Computed values

HZO (space group P2$_{1}$/m), neutral Hf on the Zr site (Hf$_{Zr}$), 24-atom cell by PBEsol -> average nearest-neighbor outward relaxation at the defect site -0.011 angstrom, maximum change in position of a host atom 0.011 angstrom
rutile TiO2 (space group P42/mnm), neutral O vacancy, 24-atom cell by PBEsol -> average nearest-neighbor outward relaxation at the defect site 0.332 angstrom, maximum change in position of a host atom 0.394 angstrom
Zn$_{2}$SeS (space group P$\bar{4}$m2), neutral Se vacancy (V$_{Se}$), 32-atom cell by r²SCAN -> average nearest-neighbor outward relaxation at the defect site -0.169 angstrom, maximum change in position of a host atom 0.695 angstrom
Li$_{2}$PdAl (space group F$\bar{4}$3m), neutral Li on the Pd site (Li$_{Pd}$), 32-atom cell by PBE -> average nearest-neighbor outward relaxation at the defect site 0.059 angstrom, maximum change in position of a host atom 0.118 angstrom
YSc2InN4 (space group I-4m2), neutral Sc vacancy (site 1 of 2), 32-atom cell by PBEsol -> average nearest-neighbor outward relaxation at the defect site 0.182 angstrom, maximum change in position of a host atom 0.223 angstrom
9R lithium, neutral Li vacancy (V$_{Li}$) (site 1 of 2), 48-atom cell by PBEsol -> average nearest-neighbor outward relaxation at the defect site -0.039 angstrom, maximum change in position of a host atom 0.082 angstrom
CuAlTi$_{2}$O$_{6}$ (space group R3), neutral O vacancy (V$_{O}$) (site 1 of 2), 40-atom cell by PBEsol -> average nearest-neighbor outward relaxation at the defect site -0.181 angstrom, maximum change in position of a host atom 0.857 angstrom
TaNb5As6 (space group P-6m2), neutral As vacancy (site 3 of 3), 36-atom cell by r²SCAN -> average nearest-neighbor outward relaxation at the defect site -0.018 angstrom, maximum change in position of a host atom 0.044 angstrom
Fe2O3 (space group R-3c), neutral Fe vacancy, 40-atom cell by PBE -> average nearest-neighbor outward relaxation at the defect site 0.088 angstrom, maximum change in position of a host atom 0.165 angstrom
TaNbC$_{2}$ (space group P$\bar{6}$m2), neutral Nb on the Ta site (Nb$_{Ta}$), 36-atom cell by PBE -> average nearest-neighbor outward relaxation at the defect site 0.008 angstrom, maximum change in position of a host atom 0.008 angstrom
MgInAlO$_{4}$ (space group R3m), neutral In on the Al site (In$_{Al}$), 28-atom cell by PBEsol -> average nearest-neighbor outward relaxation at the defect site 0.180 angstrom, maximum change in position of a host atom 0.204 angstrom
ScAlN$_{2}$ (space group Pna2$_{1}$), neutral Al vacancy (V$_{Al}$), 32-atom cell by r²SCAN -> average nearest-neighbor outward relaxation at the defect site 0.172 angstrom, maximum change in position of a host atom 0.298 angstrom